With r²SCAN+rVV10 on rescaled r²SCAN geometries, we obtain for F migration by the interstitial mechanism in MoN (Pnma) (remark: not checked against measurements; the small cell strains the saddle, raising its energy) a migration barrier for diffusion along [010] (without zero-point energy) of 1.63 eV and a migration barrier for diffusion along [010] (with zero-point energy from r2SCAN) of 1.61 eV.